At the HSE12 level, a (100) slab of Sr2CuGaO3S [No. 129] (9.6 Å thick film) shows an ionization energy of 3.78 eV. At the GGA-PBEsol level, a neutral Zn vacancy (site 1 of 2) in BaSrZn2 [R3m] (28-atom cell) shows a density of states within about 0.4 eV of the Fermi level of 0.979 states/eV per atom.